Computed values

MnIr3 (P-6m2), (11-20) surface, film thickness 4.0 Å by r²SCAN (remark: doubtful) -> work function φ 4.87 eV
MgNi2Cu3 (R-3m), (0001) surface, 12.5 Å film by HSE -> work function φ 3.99 eV
TaWMo3S10 (Cm), two-dimensional structure, 1 layer thick by r²SCAN -> work function φ 5.94 eV
TiNb (P4/mmm), (110) surface, film thickness 9.7 Å by HSE -> work function φ 4.80 eV
AuAg3 (Cmcm), (001) surface, 7.1 Å film by r²SCAN (remark: doubtful: the k-mesh, or the interpolation on it, may be too coarse) -> work function φ 4.79 eV
Fe4Pt3Ni (P4/mmm), (110) surface, 9.4 Å film by GGA-PBEsol -> work function φ 4.97 eV
Sr2P (Fd-3m), (110) surface, film thickness 11.0 Å by MS-B86bl -> work function φ 2.53 eV
MgPd7Sb2As2 (C2/m), (001) surface, 15.0 Å film by v2-sregTM (remark: doubtful) -> work function φ 4.82 eV